Simulation summary

| Compound | Symmetry | Theory | Result |
|---|---|---|---|
| C14H10Cl2N2 | P2_1/c | r2SCAN+rVV10 | electron effective mass 5.30 electron masses |
| EuSe | Pm-3m | r2SCAN+rVV10 | mean Bader basin volume (Eu) 20.3 Å³; mean Bader basin volume (Se) 30.6 Å³ |
| fergusonite LuNbO4 | - | r2SCAN | bulk over shear modulus 2.50; longitudinal sound speed 5.67 km/s; transverse sound speed 2.89 km/s; mean sound speed 3.24 km/s; Debye temperature 423 K; minimum lattice thermal conductivity 1.2 W/(m K) |
| Ca12MgAg6 | Im-3 | r2SCAN | plasma frequency 2.88 eV; rms Fermi velocity 3.49 ×10⁵ m/s; resistivity times mean free path 22.4 ×10⁻¹⁶ Ω m² |
| La10Se19 | P4_2/n | r2SCAN+rVV10 | bulk over shear modulus 1.82; longitudinal sound speed 4.39 km/s; transverse sound speed 2.47 km/s; mean sound speed 2.75 km/s; Debye temperature 275 K; minimum lattice thermal conductivity 0.59 W/(m K) |
| Ag4Zn3Al | I4/mmm | r2SCAN | plasma frequency 8.28 eV; rms Fermi velocity 13.5 ×10⁵ m/s; resistivity times mean free path 9.96 ×10⁻¹⁶ Ω m²; lowest plasma frequency 8.06 eV; highest plasma frequency 8.39 eV; resistivity times mean free path along best axis 9.59 ×10⁻¹⁶ Ω m² |
| YPt2Si | Cmcm | r2SCAN | states at Fermi level with spin-orbit coupling 0.28 per eV per atom; cohesive energy with spin-orbit coupling 5.96 eV/atom |
| SrCaInSn | F-43m | r2SCAN | volume 30.8 Å³ per atom |
| MgZn4Ge | F-43m | r2SCAN | formation energy 0.07 eV per atom |
| NbMo | Cmmm | r2SCAN | bulk modulus 224 GPa |
| ZrNiIn | P-62m | r2SCAN | bulk modulus 136 GPa |
| Ge3TeSe2 | Cmc2_1 | r2SCAN+rVV10 shifted to the HSE06 gap | refractive index at long wavelengths 3.31; electronic permittivity 11.0; refractive index at 589 nm 5.31; birefringence at long wavelengths 1.260; birefringence at 589 nm 4.746; onset of direct absorption at 1 per μm 1.79 eV |